TaCoSi [Pnma]; HSE06 with spin–orbit coupling; intrinsic Seebeck coefficient along the a axis at 300 K 14 μV K⁻¹; intrinsic Seebeck coefficient along the a axis at 600 K 10 μV K⁻¹; intrinsic Seebeck coefficient along the a axis at 900 K -2 μV K⁻¹; intrinsic Sbb(300 K) 8 μV K⁻¹; intrinsic Sbb(600 K) 0 μV K⁻¹; intrinsic Sbb(900 K) -7 μV K⁻¹
GaAl7N8 [Cm], hole-type charge carriers; HSE06 with spin–orbit coupling; maximum PF/τ at 300 K with a Seebeck coefficient of at least 100 μV/K in magnitude 6.8 ×10¹⁰ W/(m K² s)
C4H7InO5 [Cmcm], negative charge carriers (e⁻); r²SCAN with spin–orbit coupling; thermopower at 300 K for a doping level of 1e+18 cm⁻³ -466 μV K⁻¹; thermopower at 300 K for a doping level of 1e+19 cm⁻³ -271 μV K⁻¹; thermopower at 300 K for a doping level of 1e+20 cm⁻³ -105 μV K⁻¹; thermopower at 300 K for a doping level of 1e+21 cm⁻³ -19 μV K⁻¹
CuMgInTe3 [Cm], holes; r²SCAN with spin–orbit coupling (remark: The undoped crystal's own electrons and holes change the coefficient by 10 μV/K or more up to 10¹⁸ per cm³ at 900 K, and the second set's often at heavier doping and lower temperature too. Those values hang on the gap, and on giving electrons and holes the same relaxation time. r2SCAN usually makes a gap too narrow. HSE06 gives these bands a gap of 1.24 eV); thermopower at 300 K for a doping level of 1e+18 cm⁻³ 440 μV K⁻¹; thermopower at 300 K for a doping level of 1e+19 cm⁻³ 254 μV K⁻¹; thermopower at 300 K for a doping level of 1e+20 cm⁻³ 124 μV K⁻¹; thermopower at 300 K for a doping level of 1e+21 cm⁻³ 35 μV K⁻¹
Np(P2S6)2 [I4_1/a]; r²SCAN (remark: without LO-TO splitting); highest-frequency Γ mode without LO–TO splitting 625 cm-1
Cd4OS3 [Pmn2_1]; r²SCAN; low-frequency dielectric constant 9.8
CeHf3O8 [P1]; r²SCAN; dominant Raman mode frequency 645 cm-1; area percentage of the strongest Raman peak 14; Raman efficiency dS/dΩ of the most intense line 200 ×10⁻⁹ per cm per sr; spectrally integrated Raman efficiency (all bands) 1400 ×10⁻⁹ per cm per sr; ⟨ε∞⟩ 5.36
Al2Si2O7 [C2/c], hole-type charge carriers; r²SCAN with spin–orbit coupling; maximum power factor per unit relaxation time (PF/τ) at 300 K 9.8 ×10¹⁰ W/(m K² s); maximum power factor per unit relaxation time (PF/τ) at 600 K 16 ×10¹⁰ W/(m K² s); maximum power factor per unit relaxation time (PF/τ) at 900 K 17 ×10¹⁰ W/(m K² s)
scheelite-type SrCrO4, T = 300 K; r²SCAN; frequency at 50% cumulative lattice thermal conductivity 68 cm-1; frequency at 90% cumulative lattice thermal conductivity 182 cm-1
Hg3BeS4 [I-42m]; r²SCAN; one-dimensional √⟨u²⟩ for Be at 0 K 7.1 pm; one-dimensional √⟨u²⟩ for Be at 300 K 11.0 pm; one-dimensional √⟨u²⟩ for S at 0 K 5.2 pm; one-dimensional √⟨u²⟩ for S at 300 K 11.5 pm; one-dimensional √⟨u²⟩ for Hg at 0 K 4.7 pm; one-dimensional √⟨u²⟩ for Hg at 300 K 17.2 pm
Li3AmSb2 [P-3m1], T = 300 K; r²SCAN; Λ_median of heat-carrying phonons 54 nm; median heat-carrier speed 1.9 km/s; median τ of heat-carrying phonons 30 ps
Ba3Sc2TeO9 [P63mc]; r²SCAN; single-axis rms displacement u_rms (Ba, 0 K) 0.038 Å; single-axis rms displacement u_rms (Sc, 0 K) 0.039 Å; single-axis rms displacement u_rms (Te, 0 K) 0.029 Å; single-axis rms displacement u_rms (O, 0 K) 0.062 Å